{"formula": "adsorbed CHCCCH on Mo(110)", "xc": "r2SCAN+rVV10//rev-vdW-DF2", "remark": "the same calculation in rev-vdW-DF2 missed its lab check on binding energies", "harmonic Gibbs free energy of adsorption at 10 Pa and 200 °C [eV]": -4.98, "harmonic Gibbs free energy of adsorption at 10 Pa and 300 °C [eV]": -4.69, "harmonic Gibbs free energy of adsorption at 10 Pa and 400 °C [eV]": -4.40}
{"formula": "MoOBr3 adsorbed on the Mo/N-terminated (001) surface of β-Mo2N", "xc": "RPBE//rev-vdW-DF2", "remark": "the same calculation in rev-vdW-DF2 missed its lab check on binding energies", "harmonic Gibbs free energy of adsorption at 10 Pa and 200 °C [eV]": -2.01, "harmonic Gibbs free energy of adsorption at 10 Pa and 300 °C [eV]": -1.70, "harmonic Gibbs free energy of adsorption at 10 Pa and 400 °C [eV]": -1.38}
{"formula": "adsorbed CH3CH2I on Ni(111)", "xc": "r2SCAN+rVV10//rev-vdW-DF2", "remark": "the same calculation in rev-vdW-DF2 missed its lab check on binding energies", "harmonic Gibbs free energy of adsorption at 10 Pa and 200 °C [eV]": 0.02, "harmonic Gibbs free energy of adsorption at 10 Pa and 300 °C [eV]": 0.26, "harmonic Gibbs free energy of adsorption at 10 Pa and 400 °C [eV]": 0.50}
{"formula": "HI adsorbed on Sc/Si-terminated ScSi(010) (axes c < a < b)", "xc": "r2SCAN+rVV10//rev-vdW-DF2", "remark": "the same calculation in rev-vdW-DF2 missed its lab check on binding energies", "harmonic Gibbs free energy of adsorption at 10 Pa and 200 °C [eV]": 0.37, "harmonic Gibbs free energy of adsorption at 10 Pa and 300 °C [eV]": 0.58, "harmonic Gibbs free energy of adsorption at 10 Pa and 400 °C [eV]": 0.80}
{"formula": "cymene adsorbed on Ru(10-15)", "case": "cymene: p-cymene", "xc": "optB88-vdW//rev-vdW-DF2", "remark": "the same calculation in rev-vdW-DF2 missed its lab check on binding energies", "harmonic Gibbs free energy of adsorption at 10 Pa and 200 °C [eV]": -1.29, "harmonic Gibbs free energy of adsorption at 10 Pa and 300 °C [eV]": -0.97, "harmonic Gibbs free energy of adsorption at 10 Pa and 400 °C [eV]": -0.66}
{"formula": "SiBr3I* on the Si-terminated hexagonal MoSi2(10-11) surface", "xc": "rev-vdW-DF2", "remark": "this method missed its lab check on binding energies", "harmonic Gibbs free energy of adsorption at 10 Pa and 200 °C [eV]": 0.74, "harmonic Gibbs free energy of adsorption at 10 Pa and 300 °C [eV]": 1.00, "harmonic Gibbs free energy of adsorption at 10 Pa and 400 °C [eV]": 1.27}
{"formula": "RhF4 on the Al/Rh-terminated (110) surface of RhAl", "xc": "optB88-vdW//rev-vdW-DF2", "remark": "the same calculation in rev-vdW-DF2 missed its lab check on binding energies", "harmonic Gibbs free energy of adsorption at 10 Pa and 200 °C [eV]": -5.42, "harmonic Gibbs free energy of adsorption at 10 Pa and 300 °C [eV]": -5.13, "harmonic Gibbs free energy of adsorption at 10 Pa and 400 °C [eV]": -4.84}
{"formula": "SiHI3 adsorbed on the (110) facet of Mo3Si with Si as the terminating layer", "xc": "optB88-vdW//rev-vdW-DF2", "remark": "the same calculation in rev-vdW-DF2 missed its lab check on binding energies", "harmonic Gibbs free energy of adsorption at 10 Pa and 200 °C [eV]": -0.95, "harmonic Gibbs free energy of adsorption at 10 Pa and 300 °C [eV]": -0.69, "harmonic Gibbs free energy of adsorption at 10 Pa and 400 °C [eV]": -0.42}
{"formula": "CH3Cl on the Al/Ni-terminated (110) surface of NiAl", "xc": "optB88-vdW//rev-vdW-DF2", "remark": "the same calculation in rev-vdW-DF2 missed its lab check on binding energies", "harmonic Gibbs free energy of adsorption at 10 Pa and 200 °C [eV]": 0.66, "harmonic Gibbs free energy of adsorption at 10 Pa and 300 °C [eV]": 0.86, "harmonic Gibbs free energy of adsorption at 10 Pa and 400 °C [eV]": 1.06}
{"formula": "SiCl3F(ads) on TiSi2(021) (C49 structure, Si termination, a < c < b)", "xc": "rev-vdW-DF2", "remark": "this method missed its lab check on binding energies", "harmonic Gibbs free energy of adsorption at 10 Pa and 200 °C [eV]": 0.87, "harmonic Gibbs free energy of adsorption at 10 Pa and 300 °C [eV]": 1.11, "harmonic Gibbs free energy of adsorption at 10 Pa and 400 °C [eV]": 1.34}
{"formula": "Hacac/Rh(211) adsorption system", "case": "Hacac: acetylacetone (enol)", "xc": "optB88-vdW//rev-vdW-DF2", "remark": "the same calculation in rev-vdW-DF2 missed its lab check on binding energies", "harmonic Gibbs free energy of adsorption at 10 Pa and 200 °C [eV]": -0.61, "harmonic Gibbs free energy of adsorption at 10 Pa and 300 °C [eV]": -0.32, "harmonic Gibbs free energy of adsorption at 10 Pa and 400 °C [eV]": -0.03}
{"formula": "Al(CH3CH(CH2)CH3)2I adsorbed on Al/Sc-terminated Al3Sc(111)", "xc": "rev-vdW-DF2", "remark": "this method missed its lab check on binding energies; an adsorbate has partly split; some starts fell apart, so it may be short-lived", "harmonic Gibbs free energy of adsorption at 10 Pa and 200 °C [eV]": -0.60, "harmonic Gibbs free energy of adsorption at 10 Pa and 300 °C [eV]": -0.30, "harmonic Gibbs free energy of adsorption at 10 Pa and 400 °C [eV]": 0.00}
{"formula": "SiCl3I on the Ni/Si-terminated (111) surface of NiSi", "xc": "rev-vdW-DF2", "remark": "this method missed its lab check on binding energies", "harmonic Gibbs free energy of adsorption at 10 Pa and 200 °C [eV]": 0.71, "harmonic Gibbs free energy of adsorption at 10 Pa and 300 °C [eV]": 0.96, "harmonic Gibbs free energy of adsorption at 10 Pa and 400 °C [eV]": 1.21}
{"formula": "CH3NH2 adsorbed on N-terminated ε-TaN(10-11)", "xc": "optB88-vdW//rev-vdW-DF2", "remark": "the same calculation in rev-vdW-DF2 missed its lab check on binding energies", "harmonic Gibbs free energy of adsorption at 10 Pa and 200 °C [eV]": -0.68, "harmonic Gibbs free energy of adsorption at 10 Pa and 300 °C [eV]": -0.44, "harmonic Gibbs free energy of adsorption at 10 Pa and 400 °C [eV]": -0.20}
{"formula": "c-[CH2CH2CH2CH2CH2] adsorbed on NbSi2(10-12) with Si termination", "xc": "optB88-vdW//rev-vdW-DF2", "remark": "the same calculation in rev-vdW-DF2 missed its lab check on binding energies", "harmonic Gibbs free energy of adsorption at 10 Pa and 200 °C [eV]": 0.61, "harmonic Gibbs free energy of adsorption at 10 Pa and 300 °C [eV]": 0.84, "harmonic Gibbs free energy of adsorption at 10 Pa and 400 °C [eV]": 1.07}
{"formula": "SiI2* on the Si-terminated RhSi(011) surface (MnP structure type, axes b < a < c)", "xc": "RPBE//rev-vdW-DF2", "remark": "the same calculation in rev-vdW-DF2 missed its lab check on binding energies; some starts fell apart, so it may be short-lived", "harmonic Gibbs free energy of adsorption at 10 Pa and 200 °C [eV]": -0.58, "harmonic Gibbs free energy of adsorption at 10 Pa and 300 °C [eV]": -0.31, "harmonic Gibbs free energy of adsorption at 10 Pa and 400 °C [eV]": -0.04}
{"formula": "HI adsorbed on Si-terminated HfSi(210) (axes b < c < a)", "xc": "optB88-vdW//rev-vdW-DF2", "remark": "the same calculation in rev-vdW-DF2 missed its lab check on binding energies", "harmonic Gibbs free energy of adsorption at 10 Pa and 200 °C [eV]": 0.33, "harmonic Gibbs free energy of adsorption at 10 Pa and 300 °C [eV]": 0.55, "harmonic Gibbs free energy of adsorption at 10 Pa and 400 °C [eV]": 0.76}
{"formula": "Al(CH3CH(CH2)CH3)2(N(CH3)2) adsorbed on Al-terminated Al3Ti(110)", "xc": "r2SCAN+rVV10//rev-vdW-DF2", "remark": "the same calculation in rev-vdW-DF2 missed its lab check on binding energies", "harmonic Gibbs free energy of adsorption at 10 Pa and 200 °C [eV]": -0.42, "harmonic Gibbs free energy of adsorption at 10 Pa and 300 °C [eV]": -0.11, "harmonic Gibbs free energy of adsorption at 10 Pa and 400 °C [eV]": 0.20}
{"formula": "SiBr3Cl adsorbed on Si-terminated tetragonal WSi2(112)", "xc": "rev-vdW-DF2", "remark": "this method missed its lab check on binding energies", "harmonic Gibbs free energy of adsorption at 10 Pa and 200 °C [eV]": 0.79, "harmonic Gibbs free energy of adsorption at 10 Pa and 300 °C [eV]": 1.05, "harmonic Gibbs free energy of adsorption at 10 Pa and 400 °C [eV]": 1.30}
{"formula": "SiI3CH2CHCH2 adsorbed on Si-terminated PtSi(011) (axes b < a < c)", "xc": "rev-vdW-DF2", "remark": "this method missed its lab check on binding energies", "harmonic Gibbs free energy of adsorption at 10 Pa and 200 °C [eV]": -0.42, "harmonic Gibbs free energy of adsorption at 10 Pa and 300 °C [eV]": -0.08, "harmonic Gibbs free energy of adsorption at 10 Pa and 400 °C [eV]": 0.24}
{"formula": "adsorbed WOCl2 on W(110)", "xc": "r2SCAN+rVV10//rev-vdW-DF2", "remark": "the same calculation in rev-vdW-DF2 missed its lab check on binding energies; may be bound too weakly, as this method favours another spin; some starts fell apart, so it may be short-lived", "harmonic Gibbs free energy of adsorption at 10 Pa and 200 °C [eV]": -4.03, "harmonic Gibbs free energy of adsorption at 10 Pa and 300 °C [eV]": -3.74, "harmonic Gibbs free energy of adsorption at 10 Pa and 400 °C [eV]": -3.44}
{"formula": "SiH2I2 adsorbed on Si-terminated ZrSi2(021) (axes c < a < b)", "xc": "rev-vdW-DF2", "remark": "this method missed its lab check on binding energies; some starts fell apart, so it may be short-lived", "harmonic Gibbs free energy of adsorption at 10 Pa and 200 °C [eV]": 0.58, "harmonic Gibbs free energy of adsorption at 10 Pa and 300 °C [eV]": 0.84, "harmonic Gibbs free energy of adsorption at 10 Pa and 400 °C [eV]": 1.09}
{"formula": "Al(N(CH3)2)2(acac) adsorbed on Al-terminated θ-CuAl2(001)", "case": "acac: acetylacetonate", "xc": "rev-vdW-DF2", "remark": "this method missed its lab check on binding energies", "harmonic Gibbs free energy of adsorption at 10 Pa and 200 °C [eV]": -1.04, "harmonic Gibbs free energy of adsorption at 10 Pa and 300 °C [eV]": -0.69, "harmonic Gibbs free energy of adsorption at 10 Pa and 400 °C [eV]": -0.35}
{"formula": "CH3I adsorbed on the (10-12) facet of TaSi2 with Si as the terminating layer", "xc": "rev-vdW-DF2", "remark": "this method missed its lab check on binding energies", "harmonic Gibbs free energy of adsorption at 10 Pa and 200 °C [eV]": 0.53, "harmonic Gibbs free energy of adsorption at 10 Pa and 300 °C [eV]": 0.75, "harmonic Gibbs free energy of adsorption at 10 Pa and 400 °C [eV]": 0.97}